{"compound": "η-carbide-type OPd2Zr4", "method": "a calculation of the electrons' pair interaction (RPA screening on LDA's bands)", "screened Coulomb parameter N(E_F)⟨W⟩_FS": 0.49}